Calculations on the aqueous [Ba(C2H5O7P2)(H2O)6]⁻ ion (distorted dodecahedral, singlet, ligand bound by 2 phosphoryl O, protonated at alcohol O and phosphoryl O; ligand, in any protonation state: 1-hydroxyethane-1,1-diphosphonate) with B3LYP-D4/C-PCM with no outer waters yield a minimum Ba–O_phosphoryl distance of 2.697 Å, a maximum Ba–O_phosphoryl distance of 2.733 Å, a length of the shortest Ba–OH₂ bond of 2.815 Å and a largest Ba–Ow bond distance of 2.938 Å.